{"compound": "β-Sn", "space_group": "I41/amd", "system": "(100) surface", "method": "r2SCAN+rVV10", "surface energy [J/m²]": 0.66, "expt.": "Sn (I41/amd): mean surface energy 0.673 J/m² (at melting point, in vacuum, zero creep)"}
{"compound": "Ti4Bi2NaKO12", "space_group": "Amm2, No. 38", "method": "r2SCAN meta-GGA", "formation energy [eV per atom]": -2.68}
{"compound": "chalcopyrite SnMgP2", "method": "r2SCAN meta-GGA", "shear modulus [GPa]": 29, "Young's modulus [GPa]": 76}
{"compound": "(100)-oriented CdGeN2 surface", "space_group": "Pna21, No. 33", "method": "r2SCAN+rVV10", "ionization potential [eV]": 5.41}
{"compound": "(001)-oriented IrVHf surface", "space_group": "Imma, No. 74", "method": "r2SCAN meta-GGA", "work function [eV]": 3.87}
{"compound": "(11-3)-oriented Mo2Nb6Hf surface", "space_group": "C2/m, No. 12", "method": "r2SCAN meta-GGA", "work function [eV]": 4.52}
{"compound": "MnZnBi", "space_group": "P21/m", "system": "(001) surface", "method": "RPBE", "adsorption energy of O by RPBE [eV]": 1.04}
{"compound": "CdAg4Ge2S7", "space_group": "Cc, No. 9", "method": "r2SCANh", "net magnetic moment [μB per atom]": 0.00}
{"compound": "NiBaSi2", "space_group": "Cmcm, No. 63", "method": "r2SCAN meta-GGA", "shear modulus [GPa]": 29, "Young's modulus [GPa]": 76}
{"compound": "(10-17)-oriented Sc2AsS surface", "space_group": "R-3m, No. 166", "method": "DFT-LDA", "surface energy [J/m²]": 1.10}
{"compound": "Nb2Ni3Ga", "space_group": "P63/mmc", "system": "(11-20) surface", "method": "r2SCAN meta-GGA", "remark": "on (11−20), next to Nb and Ni", "energy of H2S's fragments side by side in r2SCAN [eV]": -2.67}
{"compound": "AgYSrSe3", "space_group": "Cmcm, No. 63", "method": "r2SCAN meta-GGA", "formation energy [eV per atom]": -1.75}
{"compound": "Hf2ON2", "space_group": "P1, No. 1", "system": "lithium in an interstitial position (Li_i)", "method": "the study of a defect (r2SCAN, against HSE06's band edges)", "defect's formation energy in mid-gap, under the growth that favours it [eV]": 1.16, "interstitial's formation energy in mid-gap, from its element [eV]": -0.30}
{"compound": "half-Heusler BiCoHf", "method": "r2SCAN+rVV10", "formation energy [eV per atom]": -0.34}
{"compound": "Dy4Te3S4", "space_group": "C2/m, No. 12", "method": "a search for surface states (r2SCAN+rVV10)", "remark": "4f levels left out", "calculated semilocal surface band gap [eV]": 1.62}
{"compound": "In2Te", "space_group": "P-3m1", "system": "(01-11) surface", "method": "r2SCAN+rVV10", "work function [eV]": 3.79}
{"compound": "(0001)-oriented V5CAs3 surface", "space_group": "P63/mcm, No. 193", "method": "r2SCAN meta-GGA", "work function [eV]": 4.16}
{"compound": "AlAsTe", "space_group": "Pnma", "method": "the study of doping limits (r2SCAN+rVV10, against HSE06's band edges)", "p-type doping limit above the valence-band top [eV]": 0.25}
{"compound": "Bi2Sr2Se5", "space_group": "P-3m1, No. 164", "method": "HSE06 hybrid DFT", "calculated least direct gap [eV]": 1.14, "calculated band gap with spin-orbit coupling [eV]": 0.44}
{"compound": "Y2MoO12Se3", "space_group": "P-1, No. 2", "method": "r2SCAN meta-GGA", "formation energy [eV per atom]": -2.07}
{"compound": "GaPd", "space_group": "P213, No. 198", "system": "neutral palladium monovacancy (VPd)", "method": "r2SCAN meta-GGA", "change of the net moment by a vacancy [μB]": 0.00}
{"compound": "(210)-oriented C15 Mo2Zr surface", "system": "slab: large", "method": "RPBE", "adsorption energy of CO by RPBE [eV]": -2.47}
{"compound": "pyrochlore Ta2Cd2O7", "method": "DD-r2SCANH with spin-orbit coupling", "excess of the least direct gap over the band gap by DD-r2SCANH [eV]": 0.40}
{"compound": "Zn2Ni5Ta", "space_group": "I4/mmm, No. 139", "method": "r2SCAN meta-GGA", "density [g/cm³]": 10.66, "energy above competing phases [meV/atom]": -7, "cohesive energy [eV/atom]": 4.55, "states at Fermi level [per eV per atom]": 0.32}